Computed values

amorphous phase of InGaZnO4 (270 K/ps quench), Zn atom (bonded to 4 O; 3.54 Å from the defect) at interstitial H (charge -1; as H on metal; nearest metals Zn at 1.6 Å, In at 1.8 Å, Ga at 2.5 Å, Zn at 3.0 Å and In at 3.2 Å) / HSE06 on r2SCAN geometries (remark: such values missed their lab check; a learned potential made the glass; usually not the lowest form at this charge) / C_Q(⁶⁷Zn): 20.5 MHz